wurtzite GaN [P63mc], -0.5% uniaxial strain parallel to [0001]; DFT (PBE); calculated smallest direct gap 2.008 eV; vs experimental value: unstrained GaN (hexagonal, P63mc): band gap = 3.4 eV